We ran vdW-DF2 on MnFePtNi (Pmmm) (remark: doubtful: it includes the strain energy of another functional's geometry) and found that its formation energy is -0.01 eV/atom.